Computed values

Ni4Se3O in I-42m was studied in HSE06 (remark: doubtful: the cell and its end members may not have kept one structure), where its mixing energy relative to NiO and NiSe in the P42/mmc structure equals 179.4 meV/atom.